Computed values

## wurtzite Al0.67Sc0.33N with 2.08% B on the cation sublattice, no applied stress, one SQS realization with cell contents Al31Sc16BN48, uniformly poled (one domain)
r²SCAN+rVV10 results
frozen-ion piezoelectric stress coefficient e33: -0.49 C/m²
ion-relaxation contribution to e33: 3.16 C/m²
clamped-ion C33: 369 GPa

## HfO2:Cd (Pca2₁, 3.12% cation-site substitution, 1.56% of O sites vacant for charge balance), 0 GPa, Hf31CdO63 quasirandom supercell, single configuration, single domain, 1-axis on the long axis, 3-axis on the polarization vector as defined from cubic fluorite
r²SCAN+rVV10 results
frozen-ion piezoelectric stress coefficient e33: 0.59 C/m²
ion-relaxation contribution to e33: -1.85 C/m²
clamped-ion C33: 443 GPa

## Hf0.5Zr0.5O2 (Pca2₁), film orientation (001), biaxial strain -1%, alloy model: one Hf16Zr16O64 SQS, domain state: single, tensor axes: 1 = long axis, 3 = P direction from the fluorite reference
r²SCAN+rVV10 results
frozen-ion piezoelectric stress coefficient e33: 0.66 C/m²
ion-relaxation contribution to e33: -1.88 C/m²
clamped-ion C33: 447 GPa

## wurtzite Al0.67Sc0.33N with 8.33% Ca and 8.33% Si on the cation sublattice, no applied stress, one SQS realization with cell contents Al24Sc16Si4Ca4N48, uniformly poled (one domain)
r²SCAN+rVV10 results
frozen-ion piezoelectric stress coefficient e33: -0.52 C/m²
ion-relaxation contribution to e33: 2.95 C/m²
clamped-ion C33: 356 GPa

## polar orthorhombic (Pca21) Hf0.5Zr0.5O2 with Sr on 6.25% of the cation sites and compensating vacancies on 3.12% of the O sites, (001) film at -2% biaxial strain, one quasi-random Hf15Zr15Sr2O62 cell, single domain, axis 1 the long one and 3 along the polarization as counted from fluorite
r²SCAN+rVV10 results
remark: functionals disagree widely
frozen-ion piezoelectric stress coefficient e33: 0.57 C/m²
ion-relaxation contribution to e33: -1.63 C/m²

## Pca2₁ Hf0.5Zr0.5O2 with 6.25% Ti on the cation sites, film orientation (111), biaxial strain +2%, alloy model: one Hf15Zr15Ti2O64 SQS, domain state: single, tensor axes: 1 = long axis, 3 = P direction from the fluorite reference
r²SCAN+rVV10 results
frozen-ion piezoelectric stress coefficient e33: 0.61 C/m²
ion-relaxation contribution to e33: -2.53 C/m²
clamped-ion C33: 427 GPa

## wurtzite GaN with 16.7% Mg and 16.7% Zr on the cation sublattice, (0001) film, equibiaxial strain 0%, one SQS realization (Ga32Mg8Zr8N48), single polarization domain
r²SCAN+rVV10 results
frozen-ion piezoelectric stress coefficient e33: -0.80 C/m²
ion-relaxation contribution to e33: 2.63 C/m²
clamped-ion C33: 380 GPa

## Pca2₁ HfO2 with 6.25% Ti on the cation sites, film orientation (111), biaxial strain -1%, alloy model: one Hf30Ti2O64 SQS, domain state: single, tensor axes: 1 = long axis, 3 = P direction from the fluorite reference
r²SCAN+rVV10 results
frozen-ion piezoelectric stress coefficient e33: 0.64 C/m²
ion-relaxation contribution to e33: -2.23 C/m²
clamped-ion C33: 466 GPa

## polar orthorhombic (Pca21) Hf0.5Zr0.5O2 with La on 6.25% of the cation sites, compensating vacancies on 1.56% of the O sites and uncompensated vacancies on 1.56% of the O sites, stress-free, one quasi-random Hf15Zr15La2O62 cell, single domain, axis 1 the long one and 3 along the polarization as counted from fluorite
r²SCAN+rVV10 results
remark: the gap is narrow, which makes responses unsure
frozen-ion piezoelectric stress coefficient e33: 0.57 C/m²
ion-relaxation contribution to e33: -2.21 C/m²
clamped-ion C33: 415 GPa

## wurtzite AlN with 4.17% Zn and 4.17% Si on the cation sublattice, no applied stress, one SQS realization with cell contents Al44Zn2Si2N48, uniformly poled (one domain)
r²SCAN+rVV10 results
frozen-ion piezoelectric stress coefficient e33: -0.46 C/m²
ion-relaxation contribution to e33: 1.91 C/m²
clamped-ion C33: 479 GPa

## wurtzite AlN with 33.3% Lu on the cation sublattice, (0001) film, equibiaxial strain +3%, one SQS realization (Al32Lu16N48), single polarization domain
r²SCAN+rVV10 results
frozen-ion piezoelectric stress coefficient e33: -0.28 C/m²
ion-relaxation contribution to e33: 3.20 C/m²
clamped-ion C33: 341 GPa

## wurtzite AlN with 12.5% Li and 25% Hf on the cation sublattice, no applied stress, one SQS realization with cell contents Al30Hf12Li6N48, uniformly poled (one domain)
r²SCAN+rVV10 results
frozen-ion piezoelectric stress coefficient e33: -0.37 C/m²
ion-relaxation contribution to e33: 3.69 C/m²
clamped-ion C33: 378 GPa

## wurtzite AlN with Li on 4.17% of the cation sites and V on 4.17% of the cation sites, stress-free, one quasi-random Al44Li2V2N48 cell, single domain
r²SCAN+rVV10 results
frozen-ion piezoelectric stress coefficient e33: -0.47 C/m²
ion-relaxation contribution to e33: 2.09 C/m²
clamped-ion C33: 454 GPa

## Hf0.5Zr0.5O2:Mn (Pca2₁, 6.25% cation-site substitution, 3.12% of O sites vacant for charge balance), 0 GPa, Hf15Zr15Mn2O62 quasirandom supercell, single configuration, single domain, 1-axis on the long axis, 3-axis on the polarization vector as defined from cubic fluorite
r²SCAN+rVV10 results
frozen-ion piezoelectric stress coefficient e33: 0.57 C/m²
ion-relaxation contribution to e33: -1.76 C/m²
clamped-ion C33: 421 GPa

## wurtzite ZnO with 75% Mg on the cation sublattice, no applied stress, one SQS realization with cell contents Mg36Zn12O48, uniformly poled (one domain)
r²SCAN+rVV10 results
frozen-ion piezoelectric stress coefficient e33: -0.23 C/m²
ion-relaxation contribution to e33: 1.98 C/m²
clamped-ion C33: 265 GPa

## wurtzite AlN with 50% Sc on the cation sublattice, (0001) film, equibiaxial strain -3%, one SQS realization (Al24Sc24N48), single polarization domain
r²SCAN+rVV10 results
frozen-ion piezoelectric stress coefficient e33: -0.65 C/m²
ion-relaxation contribution to e33: 3.04 C/m²
clamped-ion C33: 344 GPa